Calculated properties

With r2SCAN, harmonic, we obtain for Sc6OsSb2 in P-62m (element: Os) a 1D u_rms(Os) at 298 K (r2SCAN) of 0.117 Å.